Calculated properties

## SmMn6Sn4Ge2 [#191], (0001) facet
DFT-r2SCAN results
vacuum work function: 4.61 eV

## Ti4MnBi2 [#140], (110) facet
r2SCAN+rVV10 results
vacuum work function: 4.82 eV

## rock-salt TiN [Fm-3m], (100) surface
DFT-r2SCAN results
vacuum work function: 2.74 eV
observed: TiN (Fm-3m): work function = 3.74 eV

## BaCuScTe3 [#63]
phonons at Γ and the response to a field (r2SCAN+rVV10) results
DC dielectric constant specified in the AMSET settings: 19.3
effective polar optical phonon energy: 21 meV

## spinel MgSc2Te4
AMSET without the carriers' screening of phonons (r2SCAN's bands fitted to HSE06's, with spin-orbit coupling) results
Fröhlich scattering fraction for holes in the impurity-free crystal at room temperature: 94 %
thermoelectric power factor (PF) anisotropy ratio, best/worst axis, with hole doping optimized for the best axis (AMSET, T = 300 K): 1.0
peak thermoelectric power factor (PF) for holes along the most favorable axis calculated with AMSET at room temperature: 6.5 μW/(cm K²)
AMSET electrical conductivity at room temperature for a hole concentration of 10¹⁹ cm⁻³: 86 S/cm
μp from AMSET at room temperature and 10¹⁹ holes/cm³: 54 cm2/V·s

## Mg6Se5S [#12]
DFT-r2SCAN results
r2SCAN phonon thermal conductivity in the a direction at room temperature from Boltzmann transport theory: 5.30 W/mK
κL along b at room temperature (r2SCAN, phonon BTE): 4.15 W/mK
c-axis lattice thermal conductivity at room temperature from the Boltzmann transport equation with r2SCAN: 5.11 W/mK
phonon mean-free-path at a normalised accumulated thermal conductivity of 0.5 at room temperature (Peierls–Boltzmann equation, r²SCAN): 42.2 nm
κL (avg., isotopically pure, 300 K, r2SCAN-BTE): 4.86 W/mK
r2SCAN BTE 4ph share of heat-carrying phonon scattering at room temperature: 10.8 %

## La2InGe2 [P4/mbm]
DFT-r2SCAN results
r2SCAN square-wire resistivity ρ (w = 8 nm, T = 300 K, any SOC correction included): 49.3 micro-ohm cm
electron Drude lifetime τD at room temperature from r2SCAN, with spin–orbit correction if any: 7.8 fs
phonon contribution to the resistivity at 77 K from Ziman's formula with the r2SCAN functional and any spin-orbit coupling (SOC) correction: 12.52 micro-ohm cm
plasma frequency ωp (r²SCAN, with any spin-orbit correction): 3.17 eV
temperature coefficient of resistivity (TCR) due to electron-phonon scattering at room temperature: 0.347 % per K
resistivity along the most resistive direction divided by that along the least resistive (r²SCAN, any spin-orbit correction included): 2.44

## Zn5SeS4 [#119], temperature: 300
Boltzmann equation in PBEsol results
average lattice thermal conductivity at room temperature from the Boltzmann transport equation (PBEsol): 18.25 W/mK
lowest directional κL at room temperature from the PBEsol phonon Boltzmann transport equation: 15.35 W/mK
max/min anisotropy ratio of κ_lat at room temperature from Boltzmann transport calculations using the PBEsol functional: 1.28
average fractional linewidth Γ/ω at room temperature from the phonon BTE with PBEsol force constants: 1.46 %
coherence fraction κC/κL at room temperature (PBEsol, BTE): 0.93 %

## MgZn4Te5 [#82], temperature: 900, bands: hse06, carriers: holes, doping: 19
AMSET without the carriers' screening of phonons (r2SCAN's bands fitted to HSE06's, with spin-orbit coupling) results
p-type carrier mobility at 900 K computed with AMSET: 17 cm2/V·s
second-best-axis μp at 900 K computed with AMSET: 17 cm2/V·s
Fröhlich scattering fraction for holes in the impurity-free crystal at 900 K: 94 %
polar optical phonon scattering rate of holes in the pure crystal at 900 K: 157.7 per ps
μp from AMSET at 900 K and 10¹⁹ holes/cm³: 15 cm2/V·s
AMSET electrical conductivity at 900 K for a hole concentration of 10¹⁹ cm⁻³: 25 S/cm

## chalcopyrite BeSnAs2
HSEsol results
remark: without LO-TO splitting
highest Γ-point phonon frequency: 544 cm⁻¹

## r-TiAl2, (118) facet
DFT-r2SCAN results
vacuum work function: 4.34 eV

## HgGa4As4Se [#160], temperature: 300
Boltzmann equation in PET-MAD, on a structure that the potential relaxed and DFT didn't results
coherence (tunnelling) conductivity normalised to total κL at room temperature (BTE, MLIP force constants): 2.24 %
relative contribution of four-phonon processes to the scattering of heat-carrying modes at room temperature, from the Boltzmann transport equation with a machine-learned potential: 16.9 %
phonon mean free path at 50% cumulative lattice thermal conductivity at room temperature (BTE, machine-learning potential): 28.1 nm
aa component of the lattice thermal conductivity tensor at room temperature (phonon Boltzmann equation, ML interatomic potential): 7.09 W/mK
MLIP-based phonon thermal conductivity in the b direction at room temperature from Boltzmann transport theory: 7.09 W/mK
lattice thermal conductivity κL in the c direction at room temperature from the phonon BTE with a machine learning interatomic potential: 1.97 W/mK

## Sc3InO [#221]
r2SCAN, for the best-conducting or the mean polarisation results
remark: above a zero of ε1 at 0.59 eV that is too damped to count
lowest plasmon energy ħω_p (highest-conductivity or averaged polarization): 13.14 eV

## BaMg2Sb2 [#164]
DFT-HSE06 results
calculated direct band gap: 2.11 eV

## La2PtAl6Ge4 [#166]
DFT-r2SCAN results
formation enthalpy: -0.69 eV/atom

## Mg3Ag6Zn [#99]
r2SCAN, from the optical spectrum results
intraband plasma frequency: 7.71 eV